{"formula": "InGaZnO4", "sg": "P2/m", "case": "N on O's site next to Si on Ga's site, with its cations ordered, in its lowest form at each charge", "xc": "DD-r²SCAN", "remark": "the supercell may bias an open shell's anisotropy; not checked against measurements", "slope of the formation energy with tensile biaxial strain in the (001) plane (charge +1, Fermi level at the valence band top) [meV/%]": 156, "slope of the formation energy with tensile strain under uniaxial stress along [100] (charge +1, Fermi level at the valence band top) [meV/%]": 32}